Simulation summary

Crystal  Case  Theory  Remark  Result
O vacancy near the interface of HfO2/SiO2 on Si(001) (model 2)  interface 3, second contact of SiO$_{2}$ with HfO$_{2}$, 0.1 Å into a-SiO$_{2}$, Hf/Si coordination 1/1  HSE  one site in one model; a nearby site is lower; a lower state of another sort isn't counted; includes a wider rearrangement of the stack; not converged with the cell's size; this method missed its lab check  transition level above valence band of Si (+2/0) 0.64 eV; transition level below conduction band of Si (+2/0) 0.49 eV; transition level above valence band of amorphous HfO2 (+2/0) 3.38 eV; transition level below conduction band of amorphous HfO2 (+2/0) 2.17 eV; transition level above valence band of amorphous SiO2 (+2/0) 4.22 eV; transition level below conduction band of amorphous SiO2 (+2/0) 3.25 eV
interstitial O near the SiO$_{2}$/Si(110) interface  1.7 Å deep in the Si from interface 1, bonds to 2 Si at charge 0 vs. 2 Si at charge -2  HISS  one site in one model; one charge is only metastable; its rebonding leaves an atom further out short of a bond; the defect moves or rebonds away from this site; its depth differs with its charge; the same calculation in HSE06 missed its lab check  transition level above valence band of Si (0/-1) 4.40 eV; transition level above valence band of Si (0/-2) 2.85 eV